Computed values

Compound & Symmetry & Theory & Remark & Formation energy [eV per atom] & experiment \\
\hline
Hf2Zr2Ni2In5 & P2/m & PBE & - & -0.33 & - \\
ordered GaP₀.₆As₀.₄ & R3m, #160 & PBE & - & -0.39 & - \\
copper zinc oxide (Cu₃Zn₅O₈) & Amm2, #38 & LDA & - & -1.29 & - \\
ordered Sn₀.₂Si₀.₃Ge₀.₅ & Imm2, #44 & SevenNet-0 (machine-learned potential) & - & 0.03 & - \\
Sn4S7Se & R3m & PET-OMAD-S (machine-learned potential) & - & -0.42 & - \\
AuCuSn₂ intermetallic & R3, #146 & RPBE & - & 0.01 & - \\
ordered Ta₀.₅Nb₀.₅P & Imm2, #44 & PBEsol & - & -1.07 & - \\
ordered Mg₀.₇₅Zn₀.₂₅S₀.₂₅Se₀.₇₅ & R3m, #160 & LDA & doubtful: it includes the strain energy of another functional's geometry & -1.13 & - \\
Co6TaGeSi & P-6 & MACE-MPA-0 (machine-learned potential) & - & -0.11 & - \\
InGaN2 & P3m1 & r²SCAN & doubtful: it includes the strain energy of another functional's geometry & -0.28 & - \\
WC-type NNb & P-6m2, #187 & PBE & - & -1.16 & NNb (phase not stated): formation enthalpy -59 kcal/mol (298 K) \\
zincblende MgSe & - & PET-OMat-S (machine-learned potential) & - & -1.25 & MgSe (phase not stated): formation enthalpy -65.2 kcal/mol (298 K) \\
Ti₄TaNb₂Al₉ intermetallic & Pmmm, #47 & PBEsol & doubtful: it includes the strain energy of another functional's geometry & -0.33 & - \\
ordered In₀.₂₅Ga₀.₇₅Te & P3m1, #156 & LDA & - & -0.32 & - \\
GeO₂Pb & P4/nmm, #129 & rev-vdW-DF2 & - & -1.18 & - \\
InGaCuO4 & R3m & PBE & - & -1.32 & - \\